## orthorhombic aluminum vanadium oxide AlVO4 (space group Cmcm)
r²SCAN+rVV10 results
net spin moment: 0.0 μ_B/atom

## orthorhombic titanium nitride Ti16N19 (space group Fmmm)
r²SCAN results
net spin moment: 0.0 μ_B/atom

## orthorhombic LuNiSn2 intermetallic (space group Pnma)
r²SCAN results
net spin moment: 0.0 μ_B/atom

## rhombohedral titanium vanadium oxide TiV4O12 (space group R-3)
r²SCAN results
net spin moment: 0.0 μ_B/atom